Compound & Case & Theory & Remark & C_Q(¹¹⁵In) [MHz] \\
\hline
underdense amorphous InGaZnO4 of density 5.53 g/cm³ & In atom (bonded to 5 O; 3.53 Å from the defect) at an O vacancy holding one H (charge -1; as H on metal; the missing O was bonded to 1 Ga and 2 Zn; nearest metals Ga at 1.8 Å, Zn at 2.1 Å, Zn at 2.6 Å, In at 2.9 Å and Ga at 3.1 Å) & LAK on r2SCAN geometries & such values missed their lab check, which had only other elements; a learned potential made the glass; the structure isn't a minimum in HSE06; it may ionize in a larger cell; metals trap two of the electrons, and in HSE06 such forms are almost never as stable as charge +1; includes a lasting rearrangement of the glass & -222 \\